Task: estimate the r²SCAN shifted to the HSE06 gap result for avogadrite (KBF4) in Pnma.
Answer: onset of direct absorption at 1 per μm 11.27 eV, calculated onset above band gap 0.64 eV, onset of direct absorption at 10 per μm 11.71 eV, direct absorption at 589 nm 0.00 per μm and efficiency of an ideal solar cell 0.5 μm thick by direct absorption 0.0 %

Task: estimate the r²SCAN+rVV10 shifted to the HSE06 gap result for C8H10N4O2 in P21/c.
Answer: onset of direct absorption at 1 per μm 3.56 eV, calculated onset above band gap 0.13 eV, onset of direct absorption at 10 per μm 3.57 eV, direct absorption at 589 nm 0.00 per μm and efficiency of an ideal solar cell 0.5 μm thick by direct absorption 1.0 %

Q: What does r²SCAN shifted to the HSE06 gap give for CdSiTeO6 in P-31c?
A: The onset of direct absorption at 1 per μm is 4.79 eV, the calculated onset above band gap is 0.41 eV, the onset of direct absorption at 10 per μm is 5.69 eV, the direct absorption at 589 nm is 0.00 per μm and the efficiency of an ideal solar cell 0.5 μm thick by direct absorption is 0.0 %.

Task: estimate the r²SCAN shifted to the HSE06 gap result for Cs3RbK2F6 in C2/m.
Answer: onset of direct absorption at 1 per μm 7.79 eV, calculated onset above band gap 0.20 eV, onset of direct absorption at 10 per μm 8.49 eV, direct absorption at 589 nm 0.00 per μm and efficiency of an ideal solar cell 0.5 μm thick by direct absorption 0.0 %